[r²SCAN+D3(BJ)] monoclinic Au4H4SeS3 (Cm, monoclinic), -2.4% (100) biaxial strain, out-of-plane dimension fixed: avg. NN distance r_NN = 1.695 Å, minimum distance from Au to its nearest neighbors = 2.300 Å, longest Au bond length in the first coordination shell = 2.411 Å
[HSEsol] corundum-type vanadium sesquioxide (R-3c, rhombohedral) (remark: doubtful): theoretical VBM–CBM gap = 0.8 eV; vs measured: V2O3 (phase not stated): band gap 0.6 eV (approximate, insulating phase below about 150 K)
[PET-OMat-S (machine-learned potential)] rhombohedral Zn3CdSe2Te2 (R3m, rhombohedral), under uniaxial strain of +0.75% in the [11-20] direction: volume per atom = 28 Å^3/atom
[r2SCAN] BaPdP (P63/mmc), on the lattice of BaCuP: ρ(300 K) = 31 μΩ-cm